First-principles data

formula; space group; case; theory; RPA-corrected E_vac (most electronegative element) [eV]
hexagonal CaAu5; No. 191; neutral gold vacancy defect (v(Au)); r2SCAN with the RPA's correction; 0.90